Task: estimate the N12 result for BaSr2As2 in No. 164 (remark: doubtful).
Answer: hole mass (harmonic mean over directions) 1.239 m_e

Task: estimate the DFT-PBEsol result for MgInAlO4 in No. 160.
Answer: hole mass (harmonic mean over directions) 2.582 m_e, shear modulus (Hill average) 67.35 GPa, Young's modulus (Hill average) 178.0 GPa, elastic constant C11 255.2 GPa and elastic constant C12 131.9 GPa

Task: estimate the r2SCAN+rVV10 result for In2GaSe3 in C2/m.
Answer: hole mass (harmonic mean over directions) 0.419 m_e and energy of mixing from GaSe and InSe in the C2/m structure 5.180 meV/atom

Task: estimate the vdW-DF-cx result for RbLiCdO2 in P3m1.
Answer: hole mass (harmonic mean over directions) 1.013 m_e

Q: What does DFT (r2SCAN) give for HfTiN2S in No. 107?
A: The hole mass (harmonic mean over directions) is 0.589 m_e.

Q: What does DFT (r2SCAN) give for YTiNO2 in No. 24?
A: The hole mass (harmonic mean over directions) is 0.901 m_e.

Task: estimate the mBEEF result for Mg2PbZnSe4 in No. 121.
Answer: hole mass (harmonic mean over directions) 0.808 m_e

Q: What does mBEEF give for BTeF in No. 38?
A: The hole mass (harmonic mean over directions) is 0.634 m_e.

Q: What does DFT (LDA) give for Cs2PtCl2Br2 in No. 25 (remark: doubtful)?
A: The hole mass (harmonic mean over directions) is 4.271 m_e.

Task: estimate the DFT (LDA) result for ScAgSe2 in No. 113.
Answer: hole mass (harmonic mean over directions) 0.398 m_e

Q: What does DFT (r2SCAN) give for Ag2B2SSe3 in No. 5 (remark: doubtful)?
A: The hole mass (harmonic mean over directions) is 0.367 m_e.

Q: What does mBJ give for BSeF in No. 38?
A: The hole mass (harmonic mean over directions) is 1.074 m_e.